Simulation summary

r²SCAN gives RbBaSrO6Cl (space group R3m) a lowest zone-center optical phonon frequency (negative if imaginary) of 113.4 cm^-1, an orientationally averaged electronic relative permittivity εr,∞ of 3.293 and an orientationally averaged refractive index in the long-wavelength limit of 1.815.
r2SCAN+D3(BJ) gives SiTe (space group Cmc21) (-3% biaxial strain in the (010) plane, other dimensions held) a lowest zone-center optical phonon frequency (negative if imaginary) of 59.98 cm^-1.